First-principles data

We ran DFT-r2SCAN on monoclinic hafnium silicide HfSi2 (P2_1/m) (treated as non-magnetic) and found that its crystal density is 7.26 g/cm³, its cohesion energy is 5.63 eV/atom and its DOS at EF is 0.258 per eV per atom. When HfSi2 (C49, Cmcm) is measured, the density is 8030 kg/m³.